Within HSE06, BaSr2SnSe4 in Imma is found to have a theoretical band gap of 2.46 eV.
Within r2SCAN, ScMgPdAg in F-43m is found to have a reflectivity at 450 nm of 40 %, a reflectivity at 550 nm of 43 %, a reflectivity at 633 nm of 57 % and a reflectivity at 650 nm of 59 %.